{"compound": "B3 burnt lime", "method": "DFT (LDA)", "total energy with respect to the NaCl-type structure [meV/atom]": 265.6}
{"compound": "MgO", "space_group": "R-3m", "method": "DFT-PBEsol", "total energy with respect to the NaCl-type structure [meV/atom]": 59.87}